Computed values

When a 2D form of W2Te3S is calculated with PBE, the enthalpy of mixing from the two-dimensional end members WTe2 and WS2 of the same structure type is 12.19 meV per atom.